Calculated properties

Crystal; Space group; Case; Theory; Remark; Result
SrNa2TeI2; Ibam; (010) surface, against: InP; HSE06, as a correction to r²SCAN+rVV10; -; "HSE06 ionisation potential (IP) 5.32 eV; EA (HSE06) 1.69 eV"
ordered CuAlTe0.5Se1.5; Fmm2; (112) surface; HSE06, as a correction to r²SCAN+rVV10; a learned potential puts a cut that couldn't be used 0.12 J/m² lower; "HSE06 ionisation potential (IP) 5.54 eV; EA (HSE06, most stable surface) 3.71 eV"
HfY2CaRb4O8; Cmce; (001) surface; HSE06, as a correction to r²SCAN+rVV10; -; "HSE06 ionisation potential (IP) 2.03 eV; EA (HSE06) -3.16 eV"
HgBiF8; P-1; (001) surface, atoms: as cut; HSE06, as a correction to r²SCAN+rVV10; -; "HSE06 ionisation potential (IP) 11.60 eV; EA (HSE06) 8.60 eV"
BeGeTeO6; P42nm; (110) surface; HSE06, as a correction to r²SCAN+rVV10; about 0.7 eV more on a face of like energy; "HSE06 ionisation potential (IP) 8.95 eV; EA (HSE06, most stable surface) 5.35 eV"
Mg9Zn2O11HF; P21/m; (001) surface; HSE06, as a correction to r²SCAN+rVV10; -; "HSE06 ionisation potential (IP) 5.45 eV; EA (HSE06) 0.23 eV"
GaTi2VO8; Pc; (010) surface; HSE06, as a correction to r²SCAN+rVV10; -; HSE06 ionisation potential (IP) 9.41 eV
ScBi2YO8; C2/c; (22-1) surface; HSE06, as a correction to r²SCAN+rVV10; "about 1.2 eV less on a face of like energy; a learned potential puts a cut that couldn't be used 0.14 J/m² lower"; "HSE06 ionisation potential (IP) 8.38 eV; EA (HSE06, most stable surface) 5.96 eV"